Simulation summary

Formula, Symmetry, Case, Method, N(E) within ~0.4 eV of E_F [states/eV per atom]
Sc₆O₅, C2/m, "neutral V_Sc (site 1 of 2), 33-atom simulation cell", HISS, 0.360
Sr₄Ni₄Sn₂Si₅Ge, Cm, -, DFT-HSE06, 0.338